crystal  space group  system  experimental value  theory  remark  result
NiCoSi4  -  (100) surface slab, roughly 8 Å in thickness, corresponding to a {110} face of the cubic parent  -  PBEsol  -  lattice constant a 3.762 Å; lattice constant b 10.74 Å; mean distance to the nearest neighbour 2.294 Å; height between the outermost atoms 5.791 Å
(100) Sc4YN5 surface  C2/m, #12  9.3 Å slab  -  PBE  -  electron affinity 3.17 eV
CuO  P42/mmc  -  -  rev-vdW-DF2  -  density of states within about 0.2 eV of the Fermi level 0.539 states/eV per atom; mean Fermi velocity 3.067 10⁵ m/s
(010) AlGaN2 surface  Cm, #8  7.9 Å slab  -  HSE06@PBE  -  calculated band gap 3.51 eV
GaIn3N2As2  Fmm2, #42  -  -  PET-OMat-S (machine-learned potential)  -  shear modulus (Hill average) 33.18 GPa; Young's modulus (Hill average) 86.92 GPa; highest zone-centre vibration of the computed cell 462.6 cm⁻¹; energy of mixing from Ga2NAs and In2NAs in the P-4m2 structure 0.357 meV/atom; Poisson's ratio (Hill average) 0.310; Vickers hardness (empirical estimate) 5.010 GPa
(111) Cu surface  -  6.2 Å slab  Cu (Fm-3m): mean surface energy = 1.67 J/m² (near melting point)  LDA  doubtful: it includes the strain energy of another functional's geometry  surface energy 1.84 J/m²
Pt3SSe5  -  phosphorus-for-sulfur substitution in a sheet, 1 in every 4 substituted  -  PBEsol  doubtful  ionization potential 5.37 eV
GaInSeTe  R3m, #160  iodine-for-selenium substitution, biaxially strained by +1% in the ordered crystal's own (0001) plane, 1 out of 7  -  PBE+D3(BJ)  -  lattice constant a 4.089 Å; lattice constant c 24.98 Å; mean distance from the doped site to its 3 nearest neighbours 2.925 Å; change in volume per atom 1.134 %
cotunnite-type CaH2  Pnma, #62  -  -  SCAN  -  calculated smallest direct gap 4.231 eV
(110) B2 ScAg surface  -  7.2 Å slab  -  PET-MAD-S 1.6 (machine-learned potential)  -  surface energy 1.29 J/m²
Re2CaBaH18  P-3m1, #164  -  -  PET-OMAD-S (machine-learned potential)  -  formation energy -0.31 eV per atom
Ga3YN4  P3m1, #156  germanium-for-nitrogen substitution (site 1 of 4), x_Ge = 6.25%  -  HSE06  -  net spin moment of the cell 1 μB; largest spin moment on one atom 0.383 μB
(010) Sn2Si2Ge3C surface  Cm, #8  7.8 Å slab  -  PBEsol  -  density of states within about 0.2 eV of the Fermi level 0.336 states/eV per atom
Ga2InAsSb2  P3m1, #156  lead-for-gallium substitution (next to 3 As and 1 Sb), 1 in every 8 substituted  -  LDA  -  density of states within about 0.4 eV of the Fermi level 0.142 states/eV per atom
α-V2O5  -  -  formation enthalpy = -373 kcal/mol (298 K)  PW91  doubtful: it includes the strain energy of another functional's geometry  formation energy -2.40 eV per atom
Sn3TiSe8  P-3m1, #164  neutral vacant selenium site (site 1 of 4), periodic cell with 36 atoms  -  PBE+D3(BJ)  -  mean outward shift of the defect site's first shell of neighbours 0.030 Å; largest shift of a host atom 0.618 Å
AlInO3  R3c, #161  -  -  PBEsol  -  static dielectric constant 13.4
(11-20) AgCo surface  P-6m2, #187  4.1 Å slab  -  RPBE  doubtful: it includes the strain energy of another functional's geometry  surface energy 0.90 J/m²
(110) Cu3Co surface  Pmmm, #47  8.1 Å slab  -  PBEsol  -  surface energy 1.82 J/m²
InGaPSb  Cm  -  -  PBE  -  density of states within about 0.4 eV of the Fermi level 0.073 states/eV per atom
Ti4Bi2O11  C2/m, #12  tin-for-bismuth substitution, 1 in every 4 substituted  -  PBE  doubtful  largest spin moment on one atom 0.114 μB
(100) Fe2BaS4 surface  I4/m, #87  10.9 Å slab  -  LDA  doubtful  mean distance to the nearest neighbour 2.232 Å; distance between the film's outermost nuclei 10.28 Å; shortest distance between two atoms 2.075 Å
(11-20) SnSi3 surface  P3m1, #156  4.0-Å-thick slab passivated with hydrogen  -  PBEsol  -  surface energy relative to the bulk and H2 molecules 0.170 J/m²
H4MgCdO4  C2/m, #12  isolated sheet, 2L  -  PBE  -  calculated band gap 2.47 eV
AlY3F12  Im-3m, #229  -  -  HSE06@PBE  -  calculated band gap 8.80 eV
zinc-blende SnGe  -  neutral vacant tin site, periodic cell with 32 atoms  -  PBE  -  mean outward shift of the defect site's first shell of neighbours -0.506 Å; largest shift of a host atom 0.506 Å
Pb12Ca3Sr  Im-3m, #229  neutral nitrogen in an interstitial position, 32-atom supercell, referenced to the pure elements  -  PET-MAD-S 1.6 (machine-learned potential)  -  formation energy 2.79 eV
FeCuSe2  P3m1, #156  -  -  PBE  without LO-TO splitting  highest zone-center phonon frequency 263 cm⁻¹
Si3C  C2/m, #12  -  -  GFN1-xTB (tight binding)  -  density of states within about 0.4 eV of the Fermi level 0.123 states/eV per atom
(10-10) hexagonal NiSe surface  P6_3/mmc, #194  9.5 Å slab  -  BLYP  -  surface energy 0.33 J/m²
TiHfB4  P6/mmm, #191  niobium-for-titanium substitution, 1 in every 4 substituted  -  r2SCAN  -  substitution energy 0.85 eV
ZrSn2S6  C2/m  sheet, 2 layers  -  LDA  -  cleavage energy 0.24 J/m²